| Formula | Method | Result |
|---|---|---|
| fully strained (unrelaxed in-plane) epitaxial Ag layer on W(110) | r²SCAN+rVV10 | lower principal misfit strain (positive if stretched) (against its own fcc (111)) -10.5 %; higher principal misfit strain (positive if stretched) (against its own fcc (111)) 9.7 %; coherency strain relative to bcc (110) with the same volume per atom (tensile positive) -2.3 % |
| fully strained (unrelaxed in-plane) epitaxial Ta layer on Ru(0001) | r²SCAN+rVV10 | lesser of the two principal misfit strains, relative to the layer's own bcc (110) (positive if stretched) -18.1 %; ε$_{1}$ relative to its own bcc (110) (principal misfit strains ε$_{1}$ ≥ ε$_{2}$, tension positive) 0.3 %; lattice mismatch strain of the film against fcc (111) at the same volume per atom (positive if the film is stretched) -8.1 % |
| fully strained (unrelaxed in-plane) epitaxial Co layer on Nb(110) | r²SCAN+rVV10 | lower principal misfit strain (positive if stretched) (against its own hcp (0001)) 9.1 %; higher principal misfit strain (positive if stretched) (against its own hcp (0001)) 33.7 %; coherency strain relative to bcc (110) with the same volume per atom (tensile positive) 19.3 % |
| fully strained (unrelaxed in-plane) epitaxial Co layer on V(110) | r²SCAN+rVV10 | lower principal misfit strain (positive if stretched) (against its own hcp (0001)) -1.4 %; higher principal misfit strain (positive if stretched) (against its own hcp (0001)) 20.8 %; coherency strain relative to bcc (110) with the same volume per atom (tensile positive) 7.7 % |
| Nb grown pseudomorphically on monolayer MoS$_{2}$ | r²SCAN+rVV10 | lesser of the two principal misfit strains, relative to the layer's own bcc (110) (positive if stretched) -3.7 %; ε$_{1}$ relative to its own bcc (110) (principal misfit strains ε$_{1}$ ≥ ε$_{2}$, tension positive) 18.0 %; lattice mismatch strain of the film against fcc (111) at the same volume per atom (positive if the film is stretched) 8.1 % |
| fully strained (unrelaxed in-plane) epitaxial Rh layer on Ta(110) | r²SCAN+rVV10 | lower principal misfit strain (positive if stretched) (against its own fcc (111)) 0.4 %; higher principal misfit strain (positive if stretched) (against its own fcc (111)) 23.0 %; coherency strain relative to bcc (110) with the same volume per atom (tensile positive) 9.6 % |
| fully strained (unrelaxed in-plane) epitaxial Cu layer on W(110) | r²SCAN+rVV10 | lower principal misfit strain (positive if stretched) (against its own fcc (111)) 2.5 %; higher principal misfit strain (positive if stretched) (against its own fcc (111)) 25.6 %; coherency strain relative to bcc (110) with the same volume per atom (tensile positive) 11.9 % |
| fully strained (unrelaxed in-plane) epitaxial V layer on Os(0001) | r²SCAN+rVV10 | lesser of the two principal misfit strains, relative to the layer's own bcc (110) (positive if stretched) -8.2 %; ε$_{1}$ relative to its own bcc (110) (principal misfit strains ε$_{1}$ ≥ ε$_{2}$, tension positive) 12.4 %; lattice mismatch strain of the film against fcc (111) at the same volume per atom (positive if the film is stretched) 3.0 % |